According to r²SCAN+rVV10, PdLaBr (space group P-3m1) has an absolute value of the nuclear quadrupole coupling constant of bromine of 16.8 MHz and a maximum bromine nuclear quadrupole resonance (NQR) frequency of 8.40 MHz.